Calculated properties

r²SCAN run on tetragonal CsRh2As2 (I4/mmm, tetragonal) finished: electrons per atom (filled shells, As 4p) = 3.6, band centre from the Fermi level (filled shells, As 4p) = -4.13 eV
r²SCAN run on tetragonal Pd6ZnAs (P4/mmm, tetragonal) finished: electrons per atom (filled shells, Pd 4d) = 9.3, band centre from the Fermi level (filled shells, Pd 4d) = -2.69 eV, electrons per atom (filled shells, Zn 3d) = 10, band centre from the Fermi level (filled shells, Zn 3d) = -6.91 eV, electrons per atom (filled shells, As 4s) = 1.8, band centre from the Fermi level (filled shells, As 4s) = -11.10 eV
r²SCAN run on monoclinic Mg2Ag5 (C2/c, monoclinic) finished: absorption of a small sphere in water (400 to 700 nm) = 19 μm²/μm³, absorption of a small sphere in water (700 to 1350 nm) = 1.2 μm²/μm³
r2SCAN shifted to the HSE06 gap + SOC run on monoclinic Tl2ZnBr4 (P21/m, monoclinic) finished: refractive index at 589 nm (along b) = 2.13, refractive index at 589 nm (nearly perpendicular to the bc plane) = 2.18, refractive index at 589 nm (at 7° from c) = 2.26
r2SCAN + SOC run on tetragonal CuZn2GaS4 (I-42m, tetragonal) finished: valence spin splitting = 0.00 meV, conduction spin splitting = 0.00 meV
r2SCAN+U run on inverse spinel nickel manganite (Imma, orthorhombic) finished: bulk over shear modulus = 3.08, longitudinal sound speed = 6.95 km/s, transverse sound speed = 3.30 km/s, mean sound speed = 3.72 km/s, Debye temperature = 504 K, minimum lattice thermal conductivity = 1.6 W/(m K)
r²SCAN run on monoclinic VB3 (C2/m, monoclinic) finished: formation energy = -0.55 eV per atom
r²SCAN run on Nb2IrGa (Pmmm) finished: mean Bader basin volume (Nb) = 14.1 Å³, mean Bader basin volume (Ir) = 20.3 Å³, mean Bader basin volume (Ga) = 15.3 Å³
r²SCAN run on tetragonal ordered TiPdAuIn0.5Al0.5 (P-4m2, tetragonal) finished: nearest neighbours (Pd–Al) = 2.67 Å, nearest neighbours (Ti–Pd) = 2.67 Å, nearest neighbours (Ti–Au) = 2.72 Å, nearest neighbours (Au–In) = 2.84 Å
r²SCAN run on Pd6Ge2Si (P-62m) finished: volume = 14.7 Å³ per atom
HSE06 run on monoclinic zirconia (ZrO2) (C2/m, monoclinic) finished: computed band gap = 5.67 eV [observed: ZrO2 (phase not stated): band gap = 5.8 eV (gate oxide)]
r²SCAN run on orthorhombic TaNi2Ir (Amm2, orthorhombic) finished: elastic constant (C11) = 485 GPa, elastic constant (C12) = 168 GPa, elastic constant (C13) = 179 GPa, elastic constant (C22) = 459 GPa, elastic constant (C23) = 196 GPa, elastic constant (C33) = 456 GPa
r2SCAN+U shifted to the HSE06 gap run on monoclinic MnV2O4 (P21/c, monoclinic) finished: refractive index at 589 nm (at 30° from a) = 2.28, refractive index at 589 nm (along b) = 2.35, refractive index at 589 nm (at 16° from c) = 2.45
r²SCAN run on orthorhombic La2NiRu2 (Immm, orthorhombic) finished: permittivity at 633 nm (ε1) = 5.4, permittivity at 633 nm (ε2) = 31
r²SCAN run on MgAlGe (Pnma) finished: reflectance (450 nm) = 65 %, reflectance (550 nm) = 59 %, reflectance (633 nm) = 56 %, reflectance (650 nm) = 57 %
r²SCAN run on monoclinic Y5Fe2 (C2/c, monoclinic) finished: nearest neighbours (Y–Fe) = 2.79 Å